Simulation summary

- polar o-phase (Pca21) ZrO₂ (001) film with 6 layers of metal ions and vacuum on both sides, polar axis c, each 1 by 2 cell of 53 Å² takes up 2 OH⁻ on the positive face and as many H⁺ on the negative, and has 1 O vacancy plus mid-film doping with 2 Ga for Zr: r²SCAN+rVV10 (remark: not checked against measurements; the doped film is only metastable) average bond-vector distortion on doping, cation layer 1 counted from the P⁺ face 0.02 Å, average bond-vector distortion on doping, cation layer 2 counted from the P⁺ face 0.03 Å, average bond-vector distortion on doping, cation layer 3 counted from the P⁺ face 0.21 Å, average bond-vector distortion on doping, cation layer 4 counted from the P⁺ face 0.45 Å, average bond-vector distortion on doping, cation layer 5 counted from the P⁺ face 0.50 Å, average bond-vector distortion on doping, cation layer 6 counted from the P⁺ face 0.44 Å
- polar o-phase (Pca21) HfO₂ (111) film with 6 layers of metal ions and vacuum on both sides, polarization along c, 1 OH⁻ added on the face P points toward and 1 H⁺ on the face it points away from, 2 Y replacing Hf with 1 O vacancy per 45 Å² cell, dopants in the middle of the film: r²SCAN+rVV10 (remark: not checked against measurements) average bond-vector distortion on doping, cation layer 1 counted from the P⁺ face 0.03 Å, average bond-vector distortion on doping, cation layer 2 counted from the P⁺ face 0.13 Å, average bond-vector distortion on doping, cation layer 3 counted from the P⁺ face 0.62 Å, average bond-vector distortion on doping, cation layer 4 counted from the P⁺ face 0.65 Å, average bond-vector distortion on doping, cation layer 5 counted from the P⁺ face 0.26 Å, average bond-vector distortion on doping, cation layer 6 counted from the P⁺ face 0.08 Å
- a free-standing (001) film of 6 cation layers cut from monoclinic (P21/c) ZrO2, 2×1 cell, bare, doped with 2 Sc for Zr and 1 O vacancy per 54 Å² cell, dopants in the outermost cation layer: r²SCAN+rVV10 (remark: not checked against measurements) mean doping-induced bond-vector change in cation layer 1 from the dopant-side face 0.45 Å, mean doping-induced bond-vector change in cation layer 2 from the dopant-side face 0.18 Å, mean doping-induced bond-vector change in cation layer 3 from the dopant-side face 0.06 Å, mean doping-induced bond-vector change in cation layer 4 from the dopant-side face 0.02 Å, mean doping-induced bond-vector change in cation layer 5 from the dopant-side face 0.02 Å, mean doping-induced bond-vector change in cation layer 6 from the dopant-side face 0.01 Å
- a free-standing (10-10) film of 6 cation layers cut from wurtzite (P63mc) ZnO, 2×1 cell, bare, doped with 2 N for O and 1 O vacancy per 34 Å² cell, dopants in the second cation layer: r²SCAN+rVV10 (remark: not checked against measurements) mean doping-induced bond-vector change in cation layer 1 from the dopant-side face 0.48 Å, mean doping-induced bond-vector change in cation layer 2 from the dopant-side face 0.81 Å, mean doping-induced bond-vector change in cation layer 3 from the dopant-side face 0.07 Å, mean doping-induced bond-vector change in cation layer 4 from the dopant-side face 0.02 Å, mean doping-induced bond-vector change in cation layer 5 from the dopant-side face 0.01 Å, mean doping-induced bond-vector change in cation layer 6 from the dopant-side face 0.00 Å
- polar o-phase (Pca21) Hf₀.₅Zr₀.₅O₂ (001) film with 6 layers of metal ions and vacuum on both sides, polar axis c, Hf and Zr in alternate planes, 1×2 cell, with 2 × (OH⁻ added on the positive face and H⁺ added on the negative face), doped with 1 Ti for Hf per 53 Å² cell, dopants in the middle layers: r²SCAN+rVV10 (remark: not checked against measurements) average bond-vector distortion on doping, cation layer 1 counted from the P⁺ face 0.01 Å, average bond-vector distortion on doping, cation layer 2 counted from the P⁺ face 0.02 Å, average bond-vector distortion on doping, cation layer 3 counted from the P⁺ face 0.04 Å, average bond-vector distortion on doping, cation layer 4 counted from the P⁺ face 0.07 Å, average bond-vector distortion on doping, cation layer 5 counted from the P⁺ face 0.04 Å, average bond-vector distortion on doping, cation layer 6 counted from the P⁺ face 0.03 Å
- freestanding Hf₀.₅Zr₀.₅O₂ membrane with (001) faces and 6 cation layers, derived from the monoclinic P21/c polymorph, Hf and Zr in alternate planes, 2×1 cell, bare, doped with 1 Ge for Hf per 53 Å² cell, dopants in the middle layers: r²SCAN+rVV10 (remark: not checked against measurements) average bond-vector distortion on doping, cation layer 1 counted from the higher-vacuum-level face of the undoped film 0.10 Å, average bond-vector distortion on doping, cation layer 2 counted from the higher-vacuum-level face of the undoped film 0.15 Å, average bond-vector distortion on doping, cation layer 3 counted from the higher-vacuum-level face of the undoped film 0.20 Å, average bond-vector distortion on doping, cation layer 4 counted from the higher-vacuum-level face of the undoped film 0.07 Å, average bond-vector distortion on doping, cation layer 5 counted from the higher-vacuum-level face of the undoped film 0.03 Å, average bond-vector distortion on doping, cation layer 6 counted from the higher-vacuum-level face of the undoped film 0.02 Å
- polar o-phase (Pca21) Hf₀.₅Zr₀.₅O₂ (100) film with 6 layers of metal ions and vacuum on both sides, polarization on c, alternating Hf and Zr layers, (1×2) cell, bare surfaces, 1 Mg-for-Hf substitution and 1 O vacancy per 51 Å² cell, dopants in the middle layers: r²SCAN+rVV10 (remark: not checked against measurements; the doped film is only metastable) average bond-vector distortion on doping, cation layer 1 counted from the higher-vacuum-level face of the undoped film 0.32 Å, average bond-vector distortion on doping, cation layer 2 counted from the higher-vacuum-level face of the undoped film 0.39 Å, average bond-vector distortion on doping, cation layer 3 counted from the higher-vacuum-level face of the undoped film 0.34 Å, average bond-vector distortion on doping, cation layer 4 counted from the higher-vacuum-level face of the undoped film 0.07 Å, average bond-vector distortion on doping, cation layer 5 counted from the higher-vacuum-level face of the undoped film 0.03 Å, average bond-vector distortion on doping, cation layer 6 counted from the higher-vacuum-level face of the undoped film 0.01 Å
- freestanding ZrO₂ membrane with (-111) faces and 6 cation layers, derived from the monoclinic P21/c polymorph, with 2 H2O taken up on each face, doped with 1 Ge for Zr per 44 Å² cell, dopants in the middle layers: r²SCAN+rVV10 (remark: not checked against measurements) mean change on doping in the bond vectors of cation layer 1, counted from the surface, mean of both faces 0.04 Å, mean change on doping in the bond vectors of cation layer 2, counted from the surface, mean of both faces 0.08 Å, mean change on doping in the bond vectors of cation layer 3, counted from the surface, mean of both faces 0.18 Å
- a free-standing (001) film of 6 cation layers cut from monoclinic (P21/c) HfO2, 2×1 cell, bare, doped with 2 Gd for Hf and 1 O vacancy per 53 Å² cell, dopants in the outermost cation layer: r²SCAN+rVV10 (remark: not checked against measurements; includes a lasting rearrangement of the host) mean doping-induced bond-vector change in cation layer 1 from the dopant-side face 0.83 Å, mean doping-induced bond-vector change in cation layer 2 from the dopant-side face 0.22 Å, mean doping-induced bond-vector change in cation layer 3 from the dopant-side face 0.09 Å, mean doping-induced bond-vector change in cation layer 4 from the dopant-side face 0.05 Å, mean doping-induced bond-vector change in cation layer 5 from the dopant-side face 0.03 Å, mean doping-induced bond-vector change in cation layer 6 from the dopant-side face 0.02 Å